Calculated properties

Formula & Symmetry & Functional & Calculated electronic band gap [eV] \\
\hline
Cs₂LiF₃ & #63 & r²SCAN0 & 8.7 \\